vdW-DF-C09 gives Sc3LaI4Br4 (Cm) a density of states N(E) averaged over approximately E_F ± 0.4 eV of 0.704 states/eV per atom. BEEF-vdW gives Sc3NiAu2 (P4/mmm) a density of states N(E) averaged over approximately E_F ± 0.4 eV of 0.859 states/eV per atom. DFT (PBEsol) predicts that bismuth substituting for vanadium (Bi(V)) in a sheet of PdVTe4 (on 1 of 6 sublattice sites) has a density of states N(E) averaged over approximately E_F ± 0.4 eV of 0.482 states/eV per atom, a degree of spin polarisation around E_F of 8.68 %, a net spin magnetic moment per cell of 0.763 μ_B and a maximum atom-resolved spin moment of 0.370 μ_B. DFT (PBEsol) predicts that neutral lanthanum on the vanadium site (La(V)) in lanthanum vanadite (R-3c) (30-site supercell) (remark: not the ground state) has a density of states N(E) averaged over approximately E_F ± 0.4 eV of 0.440 states/eV per atom, a degree of spin polarisation around E_F of 74.22 %, a net spin magnetic moment per cell of 9.947 μ_B and a maximum atom-resolved spin moment of 1.489 μ_B. r2SCAN+SOC predicts that tungsten substituting for titanium (W(Ti)) in Ti2Zr5N7 (R-3m) (W doping level: 25%) has a density of states N(E) averaged over approximately E_F ± 0.4 eV of 0.364 states/eV per atom. MS1 predicts that Ir2Si (Pnma) has a density of states N(E) averaged over approximately E_F ± 0.4 eV of 0.464 states/eV per atom. DFT (LDA) predicts that CoRh3Zr4 (Pm) has a density of states N(E) averaged over approximately E_F ± 0.4 eV of 0.673 states/eV per atom. vdW-DF2 predicts that zinc substituting for cobalt (Zn(Co)) (next to 11 Co and 1 Ga) in GaCo8 (I4/mmm) (Zn doping level: 12.5%) has a density of states N(E) averaged over approximately E_F ± 0.4 eV of 1.067 states/eV per atom, a degree of spin polarisation around E_F of -61.07 %, a net spin magnetic moment per cell of 9.798 μ_B and a maximum atom-resolved spin moment of 1.447 μ_B. hybrid DFT (HSE06) predicts that thallium substituting for indium (Tl(In)) in Ga2In2Mg (P4/mbm) (on 1 of 12 sublattice sites) has a density of states N(E) averaged over approximately E_F ± 0.4 eV of 0.390 states/eV per atom. DFT (r2SCAN) predicts that neutral platinum on the palladium site (Pt(Pd)) in AlPdPt (Pnma) (24-site supercell) has a density of states N(E) averaged over approximately E_F ± 0.4 eV of 0.323 states/eV per atom. AM05 predicts that neutral chromium on the manganese site (Cr(Mn)) in Ga2MnCr3 (P4mm) (24-site supercell) has a density of states N(E) averaged over approximately E_F ± 0.4 eV of 0.787 states/eV per atom. BEEF-vdW predicts that lithium substituting for ruthenium (Li(Ru)) in B2 ruthenium monosilicide (on 1 of 16 sublattice sites) has a density of states N(E) averaged over approximately E_F ± 0.4 eV of 0.209 states/eV per atom. DFT (r2SCAN) gives iron substituting for manganese (Fe(Mn)) (site 2 of 2) in GaMn6Ge (P-6m2) (on 1 of 18 sublattice sites) (remark: doubtful: the cells may be in different spin or electronic states, so their differences needn't come from the stated change) a density of states N(E) averaged over approximately E_F ± 0.4 eV of 0.558 states/eV per atom, a degree of spin polarisation around E_F of 24.12 %, a net spin magnetic moment per cell of 41.05 μ_B and a maximum atom-resolved spin moment of 3.412 μ_B. vdW-DF3-opt1 gives a neutral vacant zinc site (Va(Zn)) (6-fold site) in Zn6Cu6Mg (P6/mmm) (39-site supercell) a density of states N(E) averaged over approximately E_F ± 0.4 eV of 0.298 states/eV per atom. HSE06+D3(BJ) gives Sn substituting for Pt in PtTe (R-3m) (12.5% Sn) a density of states N(E) averaged over approximately E_F ± 0.4 eV of 0.382 states/eV per atom. SCAN+rVV10 gives silver substituting for palladium (Ag(Pd)) (site 3 of 5) in BiAu3Pd12 (P4/mmm) (on 1 of 24 sublattice sites) a density of states N(E) averaged over approximately E_F ± 0.4 eV of 1.008 states/eV per atom. DFT (PBEsol) gives a neutral vacant vanadium site (Va(V)) (site 1 of 2) in MoV2TiN4 (P3m1) (32-site supercell) a density of states N(E) averaged over approximately E_F ± 0.4 eV of 0.477 states/eV per atom. hybrid DFT (HSE06) gives rhenium substituting for titanium (Re(Ti)) in rock salt titanium carbide (Re doping level: 6.25%) a density of states N(E) averaged over approximately E_F ± 0.4 eV of 0.207 states/eV per atom. GAM predicts that RuPt14Pd (P4/mmm) has a density of states N(E) averaged over approximately E_F ± 0.4 eV of 1.565 states/eV per atom. WC predicts that neutral manganese on the palladium site (Mn(Pd)) in Al2PdMn (P4/mmm) (32-site supercell) has a density of states N(E) averaged over approximately E_F ± 0.4 eV of 0.571 states/eV per atom, a degree of spin polarisation around E_F of -31.35 %, a net spin magnetic moment per cell of 19.96 μ_B and a maximum atom-resolved spin moment of 2.689 μ_B. DFT (PBEsol) gives MnFeCu2Te4 (P-42m) (remark: not the ground state) a density of states N(E) averaged over approximately E_F ± 0.4 eV of 0.729 states/eV per atom, a degree of spin polarisation around E_F of -2.46 %, a maximum atom-resolved spin moment of 3.090 μ_B, a MCA energy (positive for easy-axis anisotropy) of 0.385 meV per atom, a MAE density (easy axis if positive) of 2.720 MJ/m³ and a m_L (most magnetic element) of 0.058 μ_B. vdW-DF3-opt1 gives AgY5 (P4/mmm) a density of states N(E) averaged over approximately E_F ± 0.4 eV of 1.420 states/eV per atom. DFT (r2SCAN) predicts that a sheet of NbMoS2Se2 has a density of states N(E) averaged over approximately E_F ± 0.4 eV of 0.511 states/eV per atom. TASK predicts that a neutral N interstitial in Mg14MnGa (P-6m2) (48-atom cell) has a density of states N(E) averaged over approximately E_F ± 0.4 eV of 0.321 states/eV per atom, a degree of spin polarisation around E_F of -12.11 % and a maximum atom-resolved spin moment of 4.382 μ_B. HISS gives a neutral vacant nitrogen site (Va(N)) (next to 4 Sc and 2 Ti) in TiSc3N4 (Cmmm) (32-site supercell) a density of states N(E) averaged over approximately E_F ± 0.4 eV of 0.184 states/eV per atom. TM predicts that a neutral vacant hafnium site (Va(Hf)) in Mn3Hf2Ge (R-3m) (24-site supercell) (remark: doubtful) has a density of states N(E) averaged over approximately E_F ± 0.4 eV of 1.074 states/eV per atom. DFT (PBEsol) predicts that a neutral aluminum interstitial (Al(i)) in AlGa5Sc2 (Pbam) (32-site supercell) has a density of states N(E) averaged over approximately E_F ± 0.4 eV of 0.403 states/eV per atom. r2SCAN+rVV10 predicts that a neutral vacant potassium site (Va(K)) (6-fold site) in Mn2K3O8 (R-3m) (26-site supercell) has a density of states N(E) averaged over approximately E_F ± 0.4 eV of 0.296 states/eV per atom, a degree of spin polarisation around E_F of 67.17 %, a net spin magnetic moment per cell of 0.999 μ_B and a maximum atom-resolved spin moment of 0.426 μ_B. HSEsol predicts that neutral magnesium on the silver site (Mg(Ag)) (5-fold site) in Sn4Ag3MgBa2 (P-4m2) (30-site supercell) has a density of states N(E) averaged over approximately E_F ± 0.4 eV of 0.361 states/eV per atom. hybrid DFT (HSE06) predicts that antimony substituting for tin (Sb(Sn)) (6-fold site) in Sn6V6Y (P6/mmm) (on 1 of 18 sublattice sites) has a density of states N(E) averaged over approximately E_F ± 0.4 eV of 0.379 states/eV per atom. mBEEF predicts that lead substituting for aluminum (Pb(Al)) in AlPd9Ti2 (P4/mmm) (on 1 of 4 sublattice sites) has a density of states N(E) averaged over approximately E_F ± 0.4 eV of 0.431 states/eV per atom. HSE06+D3(BJ) predicts that Hf4S4SeTe3 (P3m1) has a density of states N(E) averaged over approximately E_F ± 0.4 eV of 0.181 states/eV per atom.